Simulation summary

Within DFT-r2SCAN, orthorhombic FeNi₄Ir (space group No. 65) is found to have a R at λ = 450 nm of 64 %, a R at λ = 550 nm of 66 %, a R at λ = 633 nm of 67 % and a R at λ = 650 nm of 68 %.
Within DFT-r2SCAN, orthorhombic SrLaIn (space group No. 62) is found to have an absorptive part of the interband relative permittivity at 0.5 eV of 27, an absorptive part of the interband relative permittivity at 0.75 eV of 27, an absorptive part of the interband relative permittivity at 1 eV of 27, an absorptive part of the interband relative permittivity at 1.25 eV of 34, an absorptive part of the interband relative permittivity at 1.5 eV of 29 and an absorptive part of the interband relative permittivity at 2 eV of 19.
orthorhombic CsUTiTe₅ (space group No. 51) was studied in r²SCAN+rVV10, where its shear modulus of elasticity equals 16.0 GPa, its modulus of elasticity in tension equals 39.8 GPa, its ν equals 0.24, its ρ_calc equals 6.52 g/cc, its bulk modulus (K) equals 24.0 GPa and its A_U equals 1.2.
rhombohedral AgNiTe₂ (space group No. 166) was studied in DFT-r2SCAN, where its average net Bader charge per Ag atom equals 0.20 e, its average net Bader charge per Ni atom equals 0.20 e and its average net Bader charge per Te atom equals -0.20 e.